At the r²SCAN+rVV10 level, the reaction Ru(EtCp)2 → C14H17Ru* + H* (by C-H scission; Ru(EtCp)2 = bis(ethylcyclopentadienyl)ruthenium) at a full inhibitor layer of acetic acid (bound by AcOH → C2H3O2* + ½ H2; 7.4 per nm²), less one molecule per cell, on bare W(110) (1.48 nm² cell) shows a Bader charge of the reacting W atom at the transition state of 0.34 e, a Bader charge of the reacting C atom at the transition state of -0.22 e and a Bader charge of the reacting H atom at the transition state of -0.21 e.